DFT results

r²SCAN run on zinc-blende BP (F-43m), Gd on B's site finished: unpaired electrons outside 4f shells (charge +1) = 1, unpaired electrons outside 4f shells (charge 0) = 0.0